Calculations on Na4Sc3CrTe8 [R-3m] with r²SCAN+rVV10 yield an occupied Te 5p band center relative to the valence band maximum of -2.37 eV.
Calculations on Cs2Cu2PaSe4 [C2/m] with r²SCAN+rVV10 yield an occupied Pa 5f band center relative to the valence band maximum of -0.97 eV, a Se 4p electron count per atom (filled states) of 4.8 and an occupied Se 4p band center relative to the valence band maximum of -3.58 eV.
With r²SCAN+rVV10, we obtain for K2MgThTe4 [P2/m] an occupied Te 5s band center relative to the valence band maximum of -9.88 eV, a Te 5p electron count per atom (filled states) of 4.9 and an occupied Te 5p band center relative to the valence band maximum of -1.46 eV.
Calculations on PbCdGe2Cl8 [P-1] with r²SCAN+rVV10 yield an occupied Ge 4s band center relative to the valence band maximum of -5.34 eV, a Ge 4p electron count per atom (filled states) of 1.5, a Cl 3p electron count per atom (filled states) of 5.5 and an occupied Cl 3p band center relative to the valence band maximum of -2.31 eV.